Simulation summary

compound, case, theory, remark, result
"In-Ga-Zn oxide (amorphous, 1:3:6 metal atomic ratio)", "O atom (neighbours Ga at 1.83 Å (which has 4 O), Zn at 2.05 Å (4 O), Zn at 2.20 Å (4 O), In at 2.24 Å (5 O); 3.28 Å from the defect) at an O vacancy (charge +2; the missing O was bonded to 1 Ga and 3 Zn; nearest metals Zn at 2.1 Å, Zn at 2.4 Å, Ga at 2.5 Å, Ga at 2.9 Å and Zn at 3.2 Å)", LAK with a full core hole on r2SCAN geometries, such values missed their lab check; a learned potential made the glass; the structure isn't a minimum in HSE06; includes a lasting rearrangement of the glass, O K-edge onset energy relative to that of the same atom in the defect-free cell 0.12 eV; E_centroid(with defect) − E_centroid(without defect) for the same atom's O K-edge absorption -0.05 eV
InGaZnO4 (amorphous), hydroxyl's O at interstitial H (charge +1), r2SCAN with a full core hole, such values missed their lab check; a learned potential made the glass; some sites aren't minima in HSE06; some sites include a lasting rearrangement of the glass, "shift of the onset of the O K-edge absorption (relative to the same atom without the defect, mean over the 8 sites where it's bonded to 1 In, 1 Ga and 1 Zn) 1.91 eV; average defect-induced shift in the oxygen K-edge absorption onset over the 4 sites with 1 In and 1 Zn bonded neighbours, each referenced to the same atom without the defect 1.30 eV; average defect-induced shift in the oxygen K-edge absorption onset over the 11 sites with 1 In and 2 Zn bonded neighbours, each referenced to the same atom without the defect 1.91 eV; shift in the centre of gravity of the O K-edge absorption with respect to the same atom in the absence of the defect, mean across 61 sites 0.87 eV; lowest value over 61 sites of the oxygen K-edge X-ray absorption centroid shift, referenced to the same atom without the defect 0.40 eV; O K-edge absorption centroid shift relative to the same atom without the defect, maximum over 61 sites 1.43 eV"
In2O3 (amorphous), "O atom (neighbours In at 2.09 Å (which has 6 O), In at 2.14 Å (5 O), In at 2.17 Å (6 O), In at 2.20 Å (5 O); 3.01 Å from the defect) at an O vacancy (charge 0; the missing O was bonded to 4 In; nearest metals In at 1.6 Å, In at 1.8 Å, In at 2.2 Å, In at 2.5 Å and In at 3.6 Å)", r2SCAN with half a core hole, such values missed their lab check; a learned potential made the glass, O K-edge onset energy relative to that of the same atom in the defect-free cell -0.37 eV; E_centroid(with defect) − E_centroid(without defect) for the same atom's O K-edge absorption 0.46 eV
amorphous indium-zinc oxide (1:1 In:Zn), "O atom (of a hydroxyl; neighbours Zn at 1.96 Å (which has 4 O), Zn at 2.03 Å (5 O), Zn at 2.07 Å (5 O); H at 1.017 Å; 1.02 Å from the defect) at interstitial H (charge +1; as a hydroxyl; nearest metals Zn at 2.2 Å, Zn at 2.4 Å, Zn at 2.5 Å, In at 2.6 Å and In at 2.7 Å)", r2SCAN with half a core hole, such values missed their lab check; a learned potential made the glass; includes a lasting rearrangement of the glass, O K-edge onset energy relative to that of the same atom in the defect-free cell 2.36 eV; E_centroid(with defect) − E_centroid(without defect) for the same atom's O K-edge absorption 1.41 eV
"In-Ga-Zn oxide (amorphous, 1:1:4 metal atomic ratio)", "O atom (of a hydroxyl; neighbours Zn at 2.01 Å (which has 4 O), Zn at 2.12 Å (4 O), In at 2.14 Å (5 O); H at 1.011 Å; 1.01 Å from the defect) at interstitial H (charge +1; as a hydroxyl; nearest metals Zn at 2.3 Å, Zn at 2.4 Å, Zn at 2.4 Å, In at 2.5 Å and Zn at 2.6 Å)", r2SCAN with a full core hole, such values missed their lab check; a learned potential made the glass; includes a lasting rearrangement of the glass, O K-edge onset energy relative to that of the same atom in the defect-free cell 1.60 eV; E_centroid(with defect) − E_centroid(without defect) for the same atom's O K-edge absorption 1.45 eV
Ga2O3 (amorphous), O atom (of those within 4 Å) whose 1s level changes most at an O vacancy (charge 0), r2SCAN with a full core hole, such values missed their lab check; a learned potential made the glass; some sites include a lasting rearrangement of the glass, "O K-edge XAS onset shift vs. the same atom without the defect (mean of 17 sites) -0.38 eV; O K-edge XANES onset shift vs. the same atom without the defect (min of 17 sites) -1.22 eV; maximum signed shift among 17 sites of the O K-edge NEXAFS onset from that of the same atom in the defect-free cell 0.51 eV; spread (1 s.d.) of the X-ray absorption onset shift at the oxygen K edge among 17 sites 0.46 eV; shift of the onset of the O K-edge absorption (relative to the same atom without the defect, mean over the 12 sites where it's bonded to 3 Ga) -0.28 eV; shift of the onset of the O K-edge absorption (relative to the same atom without the defect, mean over the 3 sites where it's bonded to 4 Ga) -0.27 eV"
amorphous indium-gallium oxide (1:1 In:Ga), "O atom (neighbours In at 2.09 Å (which has 5 O), In at 2.09 Å (5 O), In at 2.15 Å (6 O); 2.42 Å from the defect) at an O vacancy (charge +2; the missing O was bonded to 3 In and 1 Ga; nearest metals Ga at 2.0 Å, In at 2.3 Å, In at 2.5 Å, In at 2.7 Å and In at 3.3 Å)", LAK with a full core hole on r2SCAN geometries, such values missed their lab check; a learned potential made the glass, O K-edge onset energy relative to that of the same atom in the defect-free cell -0.30 eV; E_centroid(with defect) − E_centroid(without defect) for the same atom's O K-edge absorption -0.21 eV
"In-Ga-Zn oxide (amorphous, 1:1:2 metal atomic ratio)", "O atom (neighbours Ga at 1.86 Å (which has 4 O), Zn at 1.99 Å (4 O), In at 2.17 Å (4 O), Zn at 2.21 Å (5 O); 3.74 Å from the defect) at an O vacancy (charge 0; the missing O was bonded to 2 In and 2 Zn; nearest metals Zn at 1.7 Å, In at 1.8 Å, In at 2.5 Å, Zn at 2.6 Å and Zn at 3.5 Å)", LAK with a full core hole on r2SCAN geometries, such values missed their lab check; a learned potential made the glass, O K-edge onset energy relative to that of the same atom in the defect-free cell 0.35 eV; E_centroid(with defect) − E_centroid(without defect) for the same atom's O K-edge absorption -0.03 eV
"In-Ga-Zn oxide (amorphous, 2:1:2 metal atomic ratio)", "O atom (neighbours Zn at 2.03 Å (which has 4 O), In at 2.09 Å (5 O), In at 2.12 Å (5 O), In at 2.34 Å (6 O); 2.43 Å from the defect) at an O vacancy (charge +2; the missing O was bonded to 2 In and 2 Zn; nearest metals In at 2.4 Å, Zn at 2.7 Å, In at 2.8 Å, Zn at 3.2 Å and In at 3.6 Å)", r2SCAN with half a core hole, such values missed their lab check; a learned potential made the glass; includes a lasting rearrangement of the glass, O K-edge onset energy relative to that of the same atom in the defect-free cell -0.36 eV; E_centroid(with defect) − E_centroid(without defect) for the same atom's O K-edge absorption -0.10 eV
"In-Ga-Zn oxide (amorphous, 1:2:1 metal atomic ratio)", "O atom (neighbours Ga at 1.87 Å (which has 5 O), Zn at 1.92 Å (4 O), In at 2.04 Å (5 O); 2.71 Å from the defect) at an O vacancy (charge 0; the missing O was bonded to 1 In and 2 Ga; nearest metals In at 1.6 Å, Ga at 1.7 Å, Ga at 2.1 Å, Ga at 3.5 Å and Ga at 3.7 Å)", LAK with a full core hole on r2SCAN geometries, such values missed their lab check; a learned potential made the glass, O K-edge onset energy relative to that of the same atom in the defect-free cell -0.81 eV; E_centroid(with defect) − E_centroid(without defect) for the same atom's O K-edge absorption 0.76 eV
"In-Ga-Zn oxide (amorphous, 10:1:1 metal atomic ratio)", "O atom (neighbours In at 2.09 Å (which has 5 O), In at 2.15 Å (5 O), In at 2.31 Å (5 O), In at 2.51 Å (5 O); 2.47 Å from the defect) at an O vacancy (charge +2; the missing O was bonded to 4 In; nearest metals In at 2.2 Å, In at 2.5 Å, In at 2.6 Å, In at 2.6 Å and In at 3.7 Å)", LAK with a full core hole on r2SCAN geometries, such values missed their lab check; a learned potential made the glass, O K-edge onset energy relative to that of the same atom in the defect-free cell -0.27 eV; E_centroid(with defect) − E_centroid(without defect) for the same atom's O K-edge absorption -0.19 eV
amorphous indium-zinc oxide (1:3 In:Zn), "O atom (of a hydroxyl; neighbours Zn at 2.04 Å (which has 5 O), Zn at 2.10 Å (4 O), In at 2.32 Å (6 O); H at 0.970 Å; 0.97 Å from the defect) at interstitial H (charge +1; as a hydroxyl; nearest metals Zn at 2.4 Å, Zn at 2.4 Å, Zn at 2.4 Å, In at 2.5 Å and In at 2.7 Å)", r2SCAN with half a core hole, such values missed their lab check; a learned potential made the glass, O K-edge onset energy relative to that of the same atom in the defect-free cell 2.21 eV; E_centroid(with defect) − E_centroid(without defect) for the same atom's O K-edge absorption 1.06 eV
"In-Ga-Zn oxide (amorphous, 2:1:1 metal atomic ratio)", "O atom (of a hydroxyl; neighbours In at 2.22 Å (which has 5 O), In at 2.30 Å (6 O), In at 2.45 Å (6 O); H at 0.986 Å; 0.99 Å from the defect) at interstitial H (charge +1; as a hydroxyl; nearest metals In at 2.6 Å, Ga at 2.6 Å, In at 2.6 Å, Ga at 2.6 Å and In at 2.9 Å)", r2SCAN with a full core hole, such values missed their lab check; a learned potential made the glass; includes a lasting rearrangement of the glass, O K-edge onset energy relative to that of the same atom in the defect-free cell 1.57 eV; E_centroid(with defect) − E_centroid(without defect) for the same atom's O K-edge absorption 0.72 eV
amorphous In-Ga-Zn oxide (In:Ga:Zn = 5:1:6), "O atom (of a hydroxyl; neighbours Zn at 2.05 Å (which has 4 O), In at 2.10 Å (6 O), In at 2.54 Å (6 O); H at 0.971 Å; 0.97 Å from the defect) at interstitial H (charge +1; as a hydroxyl; nearest metals Zn at 2.2 Å, Zn at 2.5 Å, In at 2.6 Å, In at 2.7 Å and Ga at 2.9 Å)", r2SCAN with half a core hole, such values missed their lab check; a learned potential made the glass, O K-edge onset energy relative to that of the same atom in the defect-free cell 2.41 eV; E_centroid(with defect) − E_centroid(without defect) for the same atom's O K-edge absorption 1.31 eV
"In-Ga-Zn oxide (amorphous, 3:1:1 metal atomic ratio)", "O atom (of a hydroxyl; neighbours Ga at 2.15 Å (which has 5 O), In at 2.16 Å (5 O); H at 0.967 Å; 0.97 Å from the defect) at interstitial H (charge +1; as a hydroxyl; nearest metals Ga at 2.6 Å, In at 2.6 Å, In at 2.6 Å, In at 3.0 Å and Zn at 3.2 Å)", r2SCAN with half a core hole, such values missed their lab check; a learned potential made the glass, O K-edge onset energy relative to that of the same atom in the defect-free cell 1.83 eV; E_centroid(with defect) − E_centroid(without defect) for the same atom's O K-edge absorption 1.14 eV
"In-Ga-Zn oxide (amorphous, 5:1:3 metal atomic ratio)", "O atom (neighbours In at 2.08 Å (which has 5 O), In at 2.16 Å (6 O), In at 2.19 Å (5 O), In at 2.33 Å (6 O); 2.54 Å from the defect) at an O vacancy (charge 0; the missing O was bonded to 3 In and 1 Zn; nearest metals Zn at 1.6 Å, In at 2.0 Å, In at 2.2 Å, In at 2.4 Å and In at 3.6 Å)", r2SCAN with a full core hole, such values missed their lab check; a learned potential made the glass; it may ionize in a larger cell, O K-edge onset energy relative to that of the same atom in the defect-free cell -0.35 eV; E_centroid(with defect) − E_centroid(without defect) for the same atom's O K-edge absorption -0.13 eV